Crystal, System, Theory, Remark, Result
bare cubic TaN(100), "recoil ejection of N from the surface, kick 25° from the outward normal at a random open azimuth to the N atom, which has 5 N-Ta bonds to the surface and is outermost, 0.77 nm² cell at 0 K, one trajectory after a recoil of 10.02 eV", r2SCAN molecular dynamics, -, PE gain (t = 5.43 fs) 0.81 eV; PE gain (t = 10.38 fs) 2.24 eV; PE gain (t = 15.91 fs) 4.08 eV; PE gain (t = 23.6 fs) 5.65 eV; PE gain (t = 35.5 fs) 6.70 eV; PE gain (t = 50.67 fs) 7.16 eV
(100)-oriented Si slab with a 2×1 reconstruction and every dimer atom singly terminated by Br, "one impact of a neutral 25 eV Br atom, incident along the normal, aimed at a point 0.1 Å from the highest Si atom, on a line that passes 0.77 Å from Br 2.1 Å above the top and 0.10 Å from Si at the top, slab at 0 K, depths below the host's highest atom, negative above it", r2SCAN molecular dynamics, "one trajectory, not a mean", PE gain (t = 47.8 fs) 2.85 eV; PE gain (t = 63.9 fs) 2.45 eV; PE gain (t = 160.2 fs) 14.23 eV; PE gain (t = 285.5 fs) 11.55 eV; PE gain (t = 369.5 fs) 11.99 eV; PE gain (t = 495.2 fs) 10.85 eV
"TiN (100) (bare starting surface, added hydrogen coverage 22.4 nm⁻²)", "recoil ejection of NH3 from the surface, kick along the outward normal to the group NH3 as a whole, which has 1 N-Ti bond to the surface and whose N lies 0.64 Å below the highest atom, 0.71 nm² cell at 0 K, one trajectory after a recoil of 1.163 eV", r2SCAN molecular dynamics, "may be off, as the trajectory didn't conserve energy well", PE gain (t = 14.8 fs) 0.36 eV; PE gain (t = 34.3 fs) 0.74 eV; PE gain (t = 59.8 fs) 0.85 eV; PE gain (t = 88.3 fs) 0.86 eV; PE gain (t = 119.8 fs) 0.93 eV
AlN(0001) with 0.75 ML F (three per four top-layer Al atoms), "recoil ejection of AlF from the surface, kick along the outward normal to the group AlF as a whole, which has 3 Al-N bonds to the surface and whose Al lies 1.67 Å below the highest atom, 1.00 nm² cell at 0 K, one trajectory after a recoil of 13.59 eV", r2SCAN molecular dynamics, -, PE gain (t = 99.92 fs) 10.54 eV; PE gain (t = 122.37 fs) 10.19 eV
"HCl-modified monoclinic HfO2(-111) (3.1 HCl/nm², starting from the bare surface)", "recoil ejection of HfCl from the surface, kick along the outward normal to the group HfCl as a whole, which has 5 Hf-O bonds to the surface and whose Hf lies 2.47 Å below the highest atom, 1.31 nm² cell at 0 K, one trajectory after a recoil of 25.35 eV", r2SCAN molecular dynamics, -, PE gain (t = 98.8 fs) 13.38 eV; PE gain (t = 119.8 fs) 13.71 eV; PE gain (t = 143.8 fs) 15.71 eV; PE gain (t = 173.8 fs) 15.89 eV; PE gain (t = 205.3 fs) 16.93 eV; PE gain (t = 238.3 fs) 17.04 eV
initially clean W(110) with 1.2 O atoms added per nm², "recoil ejection of W from the surface, kick along the outward normal to the W atom, which has 10 W-W and 1 W-O bonds to the surface and lies 1.16 Å below the highest atom, 0.85 nm² cell at 0 K, one trajectory after a recoil of 11.45 eV", r2SCAN molecular dynamics, -, PE gain (t = 15.86 fs) 1.26 eV; PE gain (t = 33.25 fs) 2.95 eV; PE gain (t = 51.25 fs) 4.53 eV; PE gain (t = 69.25 fs) 5.76 eV; PE gain (t = 93.25 fs) 7.40 eV; PE gain (t = 120.25 fs) 8.85 eV
rearranged amorphous Al2O3 with F, "recoil ejection of O from the surface, kick along the outward normal to the O atom, which has 3 O-Al bonds to the surface and lies 1.41 Å below the highest atom, 1.11 nm² cell at 0 K, one trajectory after a recoil of 12.66 eV", r2SCAN molecular dynamics, a learned potential made the glass, PE gain (t = 58.94 fs) 11.19 eV
bare Mo(110) slab, "one impact of a neutral 75 eV Ar atom, incident along the normal, aimed at a point 0.1 Å from the middle of the widest gap between the top atoms, on a line that passes 1.56 Å from Mo at the top and 1.72 Å from Mo at the top, slab at 0 K, depths below the host's highest atom, negative above it", r2SCAN molecular dynamics, "one trajectory, not a mean", PE gain (t = 22.1 fs) 23.41 eV; PE gain (t = 26.4 fs) 24.32 eV; PE gain (t = 30.4 fs) 44.99 eV; PE gain (t = 68.8 fs) 26.59 eV; PE gain (t = 163.4 fs) 41.00 eV; PE gain (t = 225.9 fs) 34.20 eV
"bare NiSi(010), in the setting Pnma, whose b is the shortest axis", "recoil ejection of Si from the surface, kick 25° from the outward normal at a random open azimuth to the Si atom, which has 4 Si-Ni and 1 Si-Si bonds to the surface and lies 0.01 Å below the highest atom, 1.13 nm² cell at 0 K, one trajectory after a recoil of 9.137 eV", r2SCAN molecular dynamics, -, PE gain (t = 8.03 fs) 0.57 eV; PE gain (t = 15.21 fs) 1.39 eV; PE gain (t = 22.84 fs) 2.30 eV; PE gain (t = 31.05 fs) 3.25 eV; PE gain (t = 41.58 fs) 4.15 eV; PE gain (t = 54.81 fs) 4.85 eV
"initially bare Cu(111), then modified (added Br: 4.6 per nm²)", "recoil ejection of CuBr from the surface, kick along the outward normal to the group CuBr as a whole with ligands that it shared with its neighbours, which has 9 Cu-Cu and 2 Br-Cu bonds to the surface and whose Cu lies 2.02 Å below the highest atom, 0.66 nm² cell at 0 K, one trajectory after a recoil of 5.127 eV", r2SCAN molecular dynamics, -, PE gain (t = 22.05 fs) 0.63 eV; PE gain (t = 43.8 fs) 1.37 eV; PE gain (t = 66.62 fs) 2.03 eV; PE gain (t = 93.24 fs) 2.85 eV; PE gain (t = 128.9 fs) 3.46 eV; PE gain (t = 168.9 fs) 3.90 eV
"initially bare wurtzite ZnO(10-10), then modified (O replaced by 2 Cl: 1.5 per nm²)", "recoil ejection of ZnCl from the surface, kick along the outward normal to the group ZnCl as a whole with ligands that it shared with its neighbours, which has 2 Zn-O, 1 Zn-Cl and 2 Cl-Zn bonds to the surface and whose Zn lies 2.85 Å below the highest atom, 1.34 nm² cell at 0 K, one trajectory after a recoil of 6.541 eV", r2SCAN molecular dynamics, -, PE gain (t = 15.69 fs) 0.99 eV; PE gain (t = 33.17 fs) 1.86 eV; PE gain (t = 51.17 fs) 2.44 eV; PE gain (t = 72.17 fs) 3.37 eV; PE gain (t = 99.17 fs) 3.47 eV; PE gain (t = 129.17 fs) 4.00 eV
Si0.5Ge0.5(100)-2×1 passivated with one hydrogen atom per dimer atom, "recoil ejection of H from the surface, kick 25° from the outward normal at a random open azimuth to the H atom, which has 1 H-Ge bond to the surface and is outermost, 1.22 nm² cell at 0 K, one trajectory after a recoil of 3.461 eV", r2SCAN molecular dynamics, -, PE gain (t = 2.61 fs) 1.18 eV; PE gain (t = 5.59 fs) 2.36 eV; PE gain (t = 11.47 fs) 2.91 eV
fluorinated monoclinic ZrO2(-111) surface with 18.0 F atoms per nm², "recoil ejection of F from the surface, kick along the outward normal to the F atom, which has 1 F-Zr bond to the surface and is outermost, 1.33 nm² cell at 0 K, one trajectory after a recoil of 7.175 eV", r2SCAN molecular dynamics, -, PE gain (t = 6.56 fs) 1.56 eV; PE gain (t = 14.32 fs) 3.34 eV; PE gain (t = 22.14 fs) 4.41 eV; PE gain (t = 33.57 fs) 5.32 eV; PE gain (t = 47.31 fs) 5.72 eV; PE gain (t = 62.81 fs) 5.94 eV
"β-Si3N4 (0001) surface with NH2 and NH coverages of 6.0 and 6.0 nm⁻², loaded with 5.3 nm⁻² HCl", "one impact of a neutral 25 eV Ar atom, incident along the normal, on a line that passes 1.56 Å from Cl 2.5 Å above the top and 0.60 Å from H 0.7 Å above the top, slab at 0 K, depths below the host's highest atom, negative above it", r2SCAN molecular dynamics, "one trajectory, not a mean", PE gain (t = 1.2 fs) -0.01 eV; PE gain (t = 7.1 fs) 0.10 eV; PE gain (t = 13 fs) 0.80 eV; PE gain (t = 19 fs) 3.11 eV; PE gain (t = 25.3 fs) 4.68 eV; PE gain (t = 32.1 fs) 2.25 eV
uncovered In0.5Ga0.5As(110) substrate, "recoil ejection of Ga from the surface, kick 50° from the outward normal at a random open azimuth to the Ga atom, which has 3 Ga-As bonds to the surface and lies 0.84 Å below the highest atom, 1.46 nm² cell at 0 K, one trajectory after a recoil of 11.49 eV", r2SCAN molecular dynamics, -, PE gain (t = 117.13 fs) 3.76 eV; PE gain (t = 137.31 fs) 4.34 eV; PE gain (t = 164.89 fs) 5.13 eV; PE gain (t = 193.82 fs) 5.56 eV
bare bixbyite In2O3(111), "recoil ejection of In from the surface, kick along the outward normal to the In atom, which has 5 In-O bonds to the surface and lies 0.87 Å below the highest atom, 1.78 nm² cell at 0 K, one trajectory after a recoil of 15.89 eV", r2SCAN molecular dynamics, -, PE gain (t = 10.04 fs) 0.92 eV; PE gain (t = 21.08 fs) 2.53 eV; PE gain (t = 33.02 fs) 4.28 eV; PE gain (t = 44.04 fs) 5.94 eV; PE gain (t = 58.98 fs) 8.07 eV; PE gain (t = 72.82 fs) 8.91 eV